DFT results

Task: estimate the PET-OMat-S (machine-learned potential) result for the lead magnesium selenide Pb₅MgSe₆ [C2/m].
Answer: bulk modulus 46 GPa

Task: estimate the OFR2 result for ordered In₀.₅Ga₀.₅P [Pmm2].
Answer: energy of formation 0.13 eV/atom

Q: What does PBEsol give for Na₃BrI₂ [Cm] (ordered P1 structure)?
A: The theoretical band gap is 3.58 eV.

Q: What does r2SCAN give for Zr2Mo3WO16 [P1] (+0.5% biaxial strain in the (001) plane)?
A: The theoretical band gap is 3.38 eV.